RPBE predicts that Ti₂BSn in P6₃/mmc has a density of states within about 0.2 eV of the Fermi level of 0.352 states/eV per atom.
LDA predicts that TaReB in Fmmm has a density of states within about 0.2 eV of the Fermi level of 0.607 states/eV per atom.
PBE gives AgCuAl in C2/m a density of states within about 0.2 eV of the Fermi level of 0.243 states/eV per atom.
PBE+D3(BJ) predicts that LuGaSn in Imma (at 1.5 GPa) has a density of states within about 0.2 eV of the Fermi level of 0.475 states/eV per atom.
PBE gives Ta2NbSi6 in C222 (+2.25% shear strain between [100] and [001]) a density of states within about 0.2 eV of the Fermi level of 0.374 states/eV per atom, an energy relative to the unstrained cell of 3.238 meV/atom and a shear stress of 3.087 GPa.
r2SCAN predicts that SnSi₂ in P6/mmm (under 3 GPa pressure) has a density of states within about 0.2 eV of the Fermi level of 0.490 states/eV per atom and a mean Fermi velocity of 12.55 10⁵ m/s.
r2SCAN predicts that Ti2CuAl in Cmmm (at 4 GPa) has a density of states within about 0.2 eV of the Fermi level of 0.905 states/eV per atom and a mean Fermi velocity of 3.250 10⁵ m/s.
PBE+D3 predicts that SrIn2Al2 in Imm2 has a density of states within about 0.2 eV of the Fermi level of 0.263 states/eV per atom.